Calculated properties

We ran HSE06 on Ni(Zn) in tetragonal Y4Au3Zn intermetallic [P4/mmm, #123] (1 in 4) and found that its substitution energy is 0.3 eV.
We ran r2SCAN on Ir(Fe) (site 1 of 2) in 6H-BaFeO3 [P63/mmc, #194] (1 in 6) and found that its substitution energy is 2.2 eV.
We ran SevenNet-l3i5 (machine-learned potential) on Si(In) in TlSe-type In0.5Ga0.5Te (1 in 8) (remark: doubtful: the cell's symmetry or starting geometry may have kept it from a lower structure) and found that its substitution energy is 2.2 eV.
When Fe substituting for Pt (10-fold site) in ZrPt7Ge2 [Fmmm] (1 in 21) is calculated with r2SCAN, the substitution energy is 1.2 eV.
When Zn substituting for Ga in CaRh2GaSi [P4/nmm] (1 in 6) is calculated with r2SCAN, the substitution energy is 0.5 eV.
When Se(F) (2-fold site) in a sheet of PtOF2 (1 in 16) is calculated with r2SCAN, the substitution energy is 2.0 eV.
We ran MACE-MPA-0 (machine-learned potential) on vanadium on the tantalum site (4-fold site) in orthorhombic ordered Ta5Ge2.5Si0.5 [F222, #22] (1 in 20) and found that its substitution energy is -0.3 eV.
When Al substituting for Zn (site 3 of 3) in CdHg4Zn3S8 [P3m1] (1 in 9) is calculated with HSE06 (remark: doubtful: it includes the strain energy of another functional's geometry), the substitution energy is 0.3 eV.
When Fe substituting for Nb in NbTe4 [C2/c] (1 in 6) is calculated with PET-OMat-S (machine-learned potential), the substitution energy is 2.4 eV.
We ran MACE-MPA-0 (machine-learned potential) on P(Si) (site 1 of 2) in monoclinic CsSiTe3 [Cc, #9] (1 in 8) and found that its substitution energy is 0.9 eV.
When Zn(Al) in rhombohedral InAlAsSb [R3m, #160] (1 in 7) is calculated with PBEsol, the substitution energy is 0.8 eV.
We ran r2SCAN on Hf(Sc) (6-fold site) in rhombohedral Sc8C3NS3 [R-3m, #166] (1 in 16) and found that its substitution energy is 0.0 eV.
When Au(Pd) in trigonal palladium ditelluride [P-3m1, #164] (1 in 9) is calculated with AM05 (remark: doubtful: it includes the strain energy of another functional's geometry), the substitution energy is 0.8 eV.
When Cr(B) in zincblende boron phosphide [F-43m, #216] (1 in 27) is calculated with PET-OMat-S (machine-learned potential), the substitution energy is 3.5 eV.
When Hf(Zr) in fcc zirconium (1 in 27) is calculated with r2SCAN, the substitution energy is 0.1 eV.
When Nb(Ta) in monoclinic zirconium titanium tantalum silicide ZrTiTa2Si8 [C2, #5] (1 in 6) is calculated with PBEsol, the substitution energy is -0.4 eV.
We ran HSE06 on S(O) (site 3 of 3) in double perovskite Sr2InSbO6 (1 in 24) (remark: doubtful: it includes the strain energy of another functional's geometry) and found that its substitution energy is 3.6 eV.
When Sb(S) in triclinic InHS [P-1, #2] (1 in 8) is calculated with optB88-vdW (remark: doubtful: it includes the strain energy of another functional's geometry), the substitution energy is 2.4 eV.
When Zn(Mg) in cubic MgSc2In intermetallic [Fm-3m, #225] (1 in 8) is calculated with PET-OMat-S (machine-learned potential), the substitution energy is -0.5 eV.
We ran r2SCAN+rVV10 on Pd substituting for Al in tau-MnAl [P4/mmm] (1 in 16) and found that its substitution energy is 0.0 eV.
We ran HSE06 on In substituting for Mg in MgCd3S4 [P3m1] (1 in 4) (remark: doubtful: it includes the strain energy of another functional's geometry) and found that its substitution energy is 2.9 eV.
We ran MS-B86bl on Sb(Mg) in zincblende magnesium selenide (1 in 27) (remark: doubtful: it includes the strain energy of another functional's geometry) and found that its substitution energy is 4.6 eV.
We ran OFR2 on In substituting for Si in Co2ZrSi2 [I4/mmm] (1 in 10) (remark: doubtful: it includes the strain energy of another functional's geometry) and found that its substitution energy is 2.9 eV.
We ran r2SCAN on Nb(Mo) in rhombohedral ordered W0.875Mo0.125 [R-3m, #166] (1 in 4) (remark: doubtful) and found that its substitution energy is -0.4 eV.